First-principles data

Within HSE06, triclinic La2CoRuO8 (P-1) is found to have a max. abs. magnetic moment per Co atom (within atomic spheres) of 1.74 μ_B, a max. abs. magnetic moment per Ru atom (within atomic spheres) of 0.43 μ_B and a max. abs. magnetic moment per O atom (within atomic spheres) of 0.22 μ_B.

Within HSE06, rhombohedral Na6InF12 (R-3) is found to have a max. abs. magnetic moment per F atom (within atomic spheres) of 0.49 μ_B.

Within HSE06, tetragonal CrHfTaO6 (P4_2nm) is found to have a max. abs. magnetic moment per Cr atom (within atomic spheres) of 2.48 μ_B.

monoclinic Cu5MnBr12 (C2/m) was studied in HSE06, where its max. abs. magnetic moment per Mn atom (within atomic spheres) equals 4.49 μ_B, its max. abs. magnetic moment per Cu atom (within atomic spheres) equals 0.57 μ_B and its max. abs. magnetic moment per Br atom (within atomic spheres) equals 0.16 μ_B.